Computed values

Ta-site Pd in amorphous Ni50Ta50, mean over sites by r²SCAN (remark: a learned potential made the glass) -> Bader charge of Pd -0.94 e, V_Bader(Pd) 17.4 Å3, local magnetic moment of Pd 0 Bohr magnetons, distance between Pd and the closest atom 2.50 angstrom
clean Pd(111), surface Pd atom (bonded to 9 Pd, and to Si of the adsorbate; 0.1 Å above the adsorbate-free surface's top heavy atom; Pd-Pd 2.70 to 2.85 Å, Pd-adsorbate Si 2.25 Å) beside reacted SiH2Cl2 (split into Cl2Si (on Pd) and 2 × H (on Pd)), coverage 0.95 per nm² by r2SCAN on r2SCAN+rVV10 geometries (remark: other products may be lower) -> ground-state q_Bader(Pd) -0.36 e, final-state partial charge on Pd from Bader analysis, including the charge of the core hole -0.09 e
Mo3Al in Pm-3n, palladium diffusion by exchange with a vacancy, on Mo's site, paired with a vacancy of Mo by r²SCAN -> QTAIM charge of Pd in the ground-state configuration -1.16 e, magnetic moment of Pd in the lowest-energy state 0 Bohr magnetons, ground-state relaxation volume -4.6 Å3, shortest Pd-Al distance in the lowest-energy state 2.61 angstrom, shortest Pd-Mo distance in the lowest-energy state 2.66 angstrom
Mo in Im-3m, (100) cleavage through a layer of substitutional Pd on Mo sites, 2.52 Pd per nm² or 1 per 4 primitive cells of the plane, neutral cell, cut between atomic planes 1.58 Å apart, with Pd on the relaxed surface after cleaving by r²SCAN (remark: r2SCAN probably overstates the clean faces' magnetism) -> Bader charge on Pd -0.74 e, shortest palladium-molybdenum distance 2.682 angstrom, Pd height above the topmost host atom 0.08 angstrom